crystal	space group	case	method	remark	result
yttrium iridium telluride (Y4IrTe3)	Cmmm	neutral Y_Te center (site 1 of 2), 32 atoms per supercell, pure elements as reference	optB88-vdW	doubtful: it includes the strain energy of another functional's geometry	formation energy 5.14 eV
Hf2BTe	R-3m	neutral Te_B center, simulation box of 28 atoms	DFT (r2SCAN)	-	density of states within about 0.4 eV of the Fermi level 0.316 states/eV per atom